C₁₄H₂₈N₂O₆ (space group P1̄) by r2SCAN+rVV10 shifted to the HSE06 gap → refractive index at 589 nm in a direction 36° from the b axis 1.55, index of refraction at 49° to the a-axis for a wavelength of 589 nm 1.58, index of refraction at 45° to the a-axis for a wavelength of 589 nm 1.63
NaUBr₆ (sodium uranium bromide) (space group C2/c) by r2SCAN+rVV10 shifted to the HSE06 gap → refractive index at 589 nm for light polarized almost perpendicular to the bc plane 1.99, refractive index n_b at 589 nm 2.00, n(589 nm) at 5° from c 2.00
NaErP2S6 (space group P-1) by r2SCAN shifted to the HSE06 gap → refractive index at 589 nm in a direction 49° from the b axis 2.28, index of refraction at 40° to the a-axis for a wavelength of 589 nm 2.38, n(589 nm) at 37° from c 2.52
AgBiO₂ (silver bismuth oxide) (space group P6₃/mmc) by r2SCAN shifted to the HSE06 gap → real part of the refractive index at 589 nm with the electric field perpendicular to c 2.63, n_c(589 nm) 2.37